| crystal | space group | theory | remark | energy relative to the composition-weighted average of Ti2AlN and Ti2AlC in their P63/mmc forms [meV/atom] |
|---|---|---|---|---|
| Ti12Al6CN5 | P-31m | vdW-DF-cx | doubtful: it includes the strain energy of another functional's geometry | -5.453 |